{"formula": "γ′-Co3W", "xc": "PBE+rVV10L", "density of states within about 0.4 eV of the Fermi level [states/eV per atom]": 0.774, "spin polarisation near the Fermi level [%]": -11.77, "largest spin moment on one atom [μB]": 0.331}
{"formula": "Ga2InAsSb2", "sg": "No. 156", "case": "substitutional P impurity at the As site, 1 in 4", "xc": "r²SCAN", "density of states within about 0.4 eV of the Fermi level [states/eV per atom]": 0.071}
{"formula": "ordered HfSe0.5Te1.5", "sg": "No. 156", "case": "substitutional Bi impurity at the Te site (site 3 of 3), 1 in 12", "xc": "r²SCAN", "density of states within about 0.4 eV of the Fermi level [states/eV per atom]": 0.356}
{"formula": "C40 tantalum digermanide", "xc": "r²SCAN", "density of states within about 0.4 eV of the Fermi level [states/eV per atom]": 0.305}